Compound & Case & Functional & Result \\
\hline
first-order saddle point on the gas-phase ligand-exchange pathway from SiH(CH₃)₃ + Si₂H₆ to SiH₂(CH₃)₂ + CH₃SiH₂SiH₃ & reaction path with spin multiplicity 1 & ωB97X-D3(BJ) & breaking silicon–carbon bond distance 2.14 Å; Si-C Mayer bond order (breaking bond) 0.56; breaking silicon–hydrogen bond distance 1.67 Å; Si-H Mayer bond order (breaking bond) 0.45; length of the developing silicon–hydrogen bond 1.72 Å; Mayer bond order of the forming Si-H bond 0.41 \\
gaseous SiMe2(NEt2)⁺ & singlet, cation of: (diethylamido)dimethylsilicon & ωB97X-D3(BJ) & Si–C distance (center to ligand) 1.831 Å; Si–N distance 1.646 Å; θ_C-Si-C 121 °; smallest ∠(C–Si–N) 119 °; maximum C-Si-N angle 120 ° \\
gaseous SiMe3(hmds) & hmds: bis(trimethylsilyl)amido & PBE0-D3(BJ) & R(Si-C), central atom-ligand 1.877 Å; R(Si-N), central atom-ligand 1.753 Å; IAO charge on the central Si 1.27 e; net atomic charge of the central silicon atom by Bader partitioning 2.92 e \\
gaseous Si(CF3)(NMe2)3 & - & PBE0-D3(BJ) & R(Si-C), central atom-ligand 1.959 Å; R(Si-N), central atom-ligand 1.702 Å; IAO charge on the central Si 1.38 e; net atomic charge of the central silicon atom by Bader partitioning 3.09 e \\
first-order saddle point on the gas-phase ligand-exchange pathway from Pt(CH₃)₂(CO)₂ + SiH₂Cl₂ to Pt(CH₃)Cl(CO)₂ + SiH₂ClCH₃ & reaction path with spin multiplicity 1 & ωB97X-D3(BJ) & length of the developing silicon–carbon bond 1.96 Å; Mayer bond order of the forming Si-C bond 0.88 \\
transition state in the aqueous cleavage of the Si-C bond of Si(CH2SiH3)2F-CH2SiH3 (a cluster model of SiC or SiCO) by HF2⁻ & 3 further explicit waters, etchant at 1 mol/L, direct path with no adduct; at this point: Si-F forms, Si-C breaks and H transfer & B3LYP-D4/C-PCM & r(Si–C_leaving) 2.075 Å; imaginary frequency magnitude 970 cm^-1; r(Si–F, forming) 1.776 Å; bond angle between the attacking and departing groups 84 ° \\
reactant complex of the gas-phase reaction Al(CH3CH(CH3)O)(CH3)2 + cyclo[NHSiH2NHSiH2] → Al(NHSiH2NHSiH2CH3)(CH3CH(CH3)O)(CH3) & singlet; second reactant: a molecular model of a silazane ring of two Si; surface modeled: silicon nitride & ωB97X-D3(BJ) & r(Si–C) for the bond made in the reaction 3.73 Å; Mayer bond order of the Si–C bond formed in the reaction 0.00 \\
gaseous SiMe2(NHSiMe3)⁺ & singlet, cation of: dimethyl(trimethylsilylamido)silicon & ωB97X-D3(BJ) & Si–C distance (center to ligand) 1.829 Å; Si–N distance (center to ligand) 1.640 Å; C-Si-C angle (at the central atom) 120 degrees; C-Si-N angle (at the central atom) 120 degrees \\
transition state of the gas-phase silylation Mo(CH2CHCH2)Cp(CO)2 + Si2H6 → Mo(SiH3)Cp(CO)2 + SiH3CH2CHCH2 & reaction path with spin multiplicity 1 & ωB97X-D3(BJ) & length of the developing silicon–carbon bond 2.35 Å; Mayer bond order of the forming Si-C bond 0.45 \\
intermediate in the aqueous cleavage of the Si-C bond of Si(OH)3-CH2OH (a cluster model of a low-k film, as made or after a plasma) by HF & 3 further explicit waters, etchant at 1 mol/L, associative path; at this point: adduct & B3LYP-D4/C-PCM & r(Si–C_leaving) 1.899 Å; length of the new Si-F bond 1.691 Å; angle of the new bond relative to the bond to the leaving group 93 ° \\
the third transition state in the aqueous cleavage of the Si-C bond of SiF3-CH3 (a cluster model of a low-k organosilicate) by F⁻ with NH4⁺ & 3 further explicit waters, etchant at 1 mol/L, its parts already together, associative path; at this point: Si-C breaks and H transfer & B3LYP-D4/C-PCM & r(Si–C_leaving) 2.148 Å; imaginary frequency magnitude 1507 cm^-1 \\
gaseous SiMe2(NEt2) & name: (diethylamido)dimethylsilicon & ωB97X-D3(BJ) & Si–C distance (center to ligand) 1.885 Å; Si–N distance 1.732 Å; θ_C-Si-C 110 °; C-Si-N bond angle 109 ° \\
ligand redistribution Si(CH₃)₄(g) + BH₃(g) → SiH(CH₃)₃(g) + BH₂CH₃(g) & - & ωB97X-D3(BJ) & Si–C bond distance (reacting bond, first reactant) 1.88 Å; MBO of the reacting Si–C bond in reactant 1 1.12; Hirshfeld charge of Si in the first reactant 0.39 e; length of the boron–hydrogen bond that reacts in the second reactant 1.20 Å; B–H Mayer bond order in the second reactant (reacting bond) 0.98; charge on the boron centre in the second reactant by Hirshfeld partitioning 0.18 e \\
gaseous Si(CF3)(OMe)3 & - & PBE0-D3(BJ) & R(Si-C), central atom-ligand 1.930 Å; R(Si-O), central atom-ligand 1.612 Å; IAO charge on the central Si 1.68 e; net atomic charge of the central silicon atom by Bader partitioning 3.19 e \\
intermediate in the aqueous cleavage of the Si-C bond of Si(OH)3-CH(SiH3)2 (a cluster model of SiC or SiCO) by HF & 3 further explicit waters, etchant at 1 mol/L, associative path; at this point: adduct & B3LYP-D4/C-PCM & r(Si–C_leaving) 1.892 Å; length of the new Si-F bond 1.778 Å; angle of the new bond relative to the bond to the leaving group 91 ° \\
first intermediate in the aqueous cleavage of the Si-C bond of Si(OSiH3)(OH)2-CH3 (a cluster model of a low-k organosilicate) by water & 3 further explicit waters, in pure water, associative path; at this point: adduct & B3LYP-D4/C-PCM & r(Si–C_leaving) 1.881 Å \\
second transition state in the aqueous oxidation of the Si-C bond of SiF3-CH3 (a cluster model of a low-k organosilicate) by H2O2 with F⁻ & 3 further explicit waters, etchant at 1 mol/L, its parts already together, multistep oxidation; at this point: Si-O forms, C-O forms, Si-C breaks, O-O breaks and H transfer & B3LYP-D4/C-PCM & r(Si–C_leaving) 2.009 Å; imaginary frequency magnitude 552 cm^-1; r(Si–O, forming) 1.997 Å; bond angle between the attacking and departing groups 91 ° \\
reactant complex for Al(CH₃)₃ + cyclo[OSiH₂OSiH₂OSiH₂OSiH₂] → Al(OSiH₂OSiH₂OSiH₂OSiH₂CH₃)(CH₃)₂ in the gas phase & singlet; second reactant: a molecular model of a siloxane ring of four Si; surface modeled: silica & ωB97X-D3(BJ) & r(Si–C) for the bond made in the reaction 3.29 Å; Mayer bond order of the Si–C bond formed in the reaction 0.04 \\
first-order saddle point on the gas-phase ligand-exchange pathway from Rh(CH₂CHCH₂)(CO)₂ + SiH₂Cl₂ to RhCl(CO)₂ + SiH₂ClCH₂CHCH₂ & S = 0 pathway, step 2 of 2 & ωB97X-D3(BJ) & r(Si–C) for the bond made in the reaction 2.06 Å; Mayer bond order of the Si–C bond formed in the reaction 0.75 \\
gaseous SiMe(OMe)2 & name: dimethoxo(methyl)silicon & ωB97X-D3(BJ) & Si–C distance (center to ligand) 1.863 Å; Si–O distance (center to ligand) 1.652 Å; C-Si-O bond angle 106 °; θ_O-Si-O 113 ° \\
first intermediate in the aqueous cleavage of the Si-C bond of Si(OH)F2-CH2SiH3 (a cluster model of SiC or SiCO) by HF2⁻ & 3 further explicit waters, etchant at 1 mol/L, associative path; at this point: adduct & B3LYP-D4/C-PCM & r(Si–C_leaving) 1.905 Å \\
the first transition state in the aqueous cleavage of the Si-C bond of Si(OH)3-C2H5 (a cluster model of a low-k film, as made or after a plasma) by F⁻ & 3 further explicit waters, etchant at 1 mol/L, associative path; at this point: Si-F forms & B3LYP-D4/C-PCM & r(Si–C_leaving) 1.864 Å; imaginary frequency magnitude 163 cm^-1; r(Si–F, forming) 2.242 Å; bond angle between the attacking and departing groups 86 ° \\
gaseous Si(vinyl)F3 & name: trifluoro(vinyl)silane & ωB97X-D3(BJ) & Si–C distance (center to ligand) 1.827 Å; Si–F distance (center to ligand) 1.583 Å; smallest ∠(C–Si–F) 110 °; maximum C-Si-F angle 112 °; smallest F–Si–F bond angle 106 °; maximum F–Si–F valence angle 108 ° \\
gaseous CH2SiH3 & name: silylmethyl radical & ωB97X-D3(BJ) & Si–C distance 1.844 Å; r(C–H) 1.086 Å; smallest silicon-hydrogen bond distance 1.484 Å; maximum bond length d_max(Si–H) 1.489 Å \\
second transition state in the aqueous cleavage of the Si-C bond of SiF3-CH2SiH3 (a cluster model of SiC or SiCO) by HF & 3 further explicit waters, etchant at 1 mol/L, associative path; at this point: Si-O forms, Si-C breaks and 2 H transfers & B3LYP-D4/C-PCM & r(Si–C_leaving) 1.986 Å; imaginary frequency magnitude 1093 cm^-1; r(Si–O, forming) 3.130 Å; bond angle between the attacking and departing groups 57 ° \\
ligand redistribution SiH₂Cl₂(g) + Zn(C₂H₅)₂(g) → SiH₂ClCH₂CH₃(g) + Zn(C₂H₅)Cl(g) & - & ωB97X-D3(BJ) & d(Si–C) of the new bond in the first product 1.86 Å; Mayer bond order of the new Si-C bond in the first product 1.08; partial atomic charge (Hirshfeld) on Si in product 1 0.34 e; r_Zn–Cl (new bond in product 2) 2.11 Å; Mayer bond index for the Zn-Cl bond formed in the second product 1.02; Hirshfeld charge at the Zn center of the second product 0.50 e \\
post-reactive complex for Ir(CH₂CHCH₂)(CO)₃ + Si₂H₆ → Ir(SiH₃)(CO)₃ + SiH₃CH₂CHCH₂ (silylation, gas phase) & calculated as a singlet & ωB97X-D3(BJ) & r(Si–C) for the bond made in the reaction 1.88 Å; Mayer bond order of the Si–C bond formed in the reaction 1.04 \\
intermediate in the aqueous cleavage of the Si-C bond of Si(OH)3-CH3 (a cluster model of a low-k organosilicate) by HF2⁻ & 3 further explicit waters, etchant at 1 mol/L, associative path; at this point: adduct & B3LYP-D4/C-PCM & r(Si–C_leaving) 1.870 Å; length of the new Si-F bond 1.785 Å; angle of the new bond relative to the bond to the leaving group 92 ° \\
ligand redistribution SiF₄(g) + Al(CH₃)₃(g) → SiF₃CH₃(g) + Al(CH₃)₂F(g) & - & ωB97X-D3(BJ) & d(Si–C) of the new bond in the first product 1.83 Å; Mayer bond order of the new Si-C bond in the first product 1.18; partial atomic charge (Hirshfeld) on Si in product 1 0.59 e; r_Al–F (new bond in product 2) 1.67 Å; Mayer bond index for the Al-F bond formed in the second product 1.06; Hirshfeld charge at the Al center of the second product 0.65 e \\
intermediate in the aqueous cleavage of the Si-C bond of Si(OH)3-CH2NH2 (a cluster model of a low-k film, as made or after a plasma) by HF & 3 further explicit waters, etchant at 1 mol/L, associative path; at this point: adduct & B3LYP-D4/C-PCM & r(Si–C_leaving) 1.908 Å; length of the new Si-F bond 1.747 Å; angle of the new bond relative to the bond to the leaving group 87 ° \\
gaseous SiMe2(NiPr2) & name: (diisopropylamido)dimethylsilicon & ωB97X-D3(BJ) & Si–C distance (center to ligand) 1.888 Å; Si–N distance 1.739 Å; θ_C-Si-C 107 °; smallest ∠(C–Si–N) 109 °; maximum C-Si-N angle 112 ° \\
first-order saddle point on the gas-phase ligand-exchange pathway from AlH(CH₃)₂ + SiCl₄ to AlH(CH₃)Cl + SiCl₃CH₃ & reaction path with spin multiplicity 1 & ωB97X-D3(BJ) & length of the developing silicon–carbon bond 2.37 Å; Mayer bond order of the forming Si-C bond 0.49 \\